Simulation summary

Hf2NbPt (space group Fm-3m, #225) by rMS-RPBEl => density of states within about 0.2 eV of the Fermi level 1.068 states/eV per atom, mean Fermi velocity 2.891 10⁵ m/s